## In2CuPd5 [Pbam], neutral V_In defect, 32-atom supercell
r2SCAN+SOC results
DOS within ~0.4 eV of EF: 0.478 states/eV per atom

## CaCuIn [P-62m], (10-10) surface, 12.7 Å film
HSE06 results
computed bandgap: 0.00 eV

## NaGeCl3 [R3c], neutral V_Na defect, 30-atom cell, chemical potentials of the pure elements
PBEsol results
defect formation energy: 3.42 eV

## Li2CaHfF8 [I-4], Pb substituting for Li (site 2 of 2), 1 in 4
CAM-B3LYP results
computed max. energy gap near EF: 5.487 eV
computed HOMO-LUMO energy gap ΔEHL: 4.304 eV
cell spin magnetic moment: 1 Bohr magnetons
maximum local spin moment: 0.352 Bohr magnetons